First-principles data

## O vacancy plus N close to the interface between monoclinic-phase HfO$_{2}$(001) and amorphous SiO$_{2}$, 2.5 Å from interface 1, on the monoclinic HfO$_{2}$ side
TASK results
remark: one site in one model; the same calculation in HSE06 missed its lab check
trap energy above the monoclinic HfO$_{2}$ valence band, +2/-1 transition: 1.31 eV